Calculated properties

1. H interstitial in low-density amorphous InGaZnO4 (5.24 g/cm³), independent structural model 4 with 168 atoms: HSE06 hybrid DFT (remark: a learned potential made the glass; the activation energy is too high, to judge by measurements) effective long-range hopping barrier with the deepest site as energy zero, charge +1 1.32 eV